Computed values

1. alpha-MoTe2, Al_i: HSE06 (remark: this charge state isn't settled) d_NN(Al–Mo) at q = 0 2.40 Å, d_NN(Al–Mo) at q = -1 2.40 Å